We ran HISS on defect complex of an oxygen vacancy and an added fluorine atom near the a-SiO₂/a-InGaZnO₄ heterointerface (model 2) (within non-crystalline SiO₂, 1.8 Å from interface no. 2) (remark: one site in one model; not checked against measurements) and found that its binding energy with respect to atomic F (positive = exothermic binding), q = +1 → +1 is 6.98 eV, its binding energy Eb referenced to an isolated F atom, positive for a bound state, for the Fermi level at the valence band maximum of amorphous InGaZnO₄ is 3.03 eV, its binding energy Eb referenced to an isolated F atom, positive for a bound state, for the Fermi level at the middle of the amorphous InGaZnO₄ band gap is 4.81 eV and its energy required to remove the F atom to a free atom, with the Fermi level at the CBM of amorphous InGaZnO₄ is 6.32 eV.
We ran HISS on near-interface Al_Ga plus F in an a-Al₂O₃/a-InGaZnO₄ stack (within non-crystalline InGaZnO₄, 6.3 Å from interface no. 1) (remark: one site in one model; not checked against measurements) and found that its binding energy with respect to atomic F (positive = exothermic binding), q = 0 → 0 is 1.33 eV, its binding energy Eb referenced to an isolated F atom, positive for a bound state, for the Fermi level at the valence band maximum of amorphous InGaZnO₄ is 1.33 eV, its binding energy Eb referenced to an isolated F atom, positive for a bound state, for the Fermi level at the middle of the amorphous InGaZnO₄ band gap is 1.98 eV and its energy required to remove the F atom to a free atom, with the Fermi level at the CBM of amorphous InGaZnO₄ is 3.76 eV.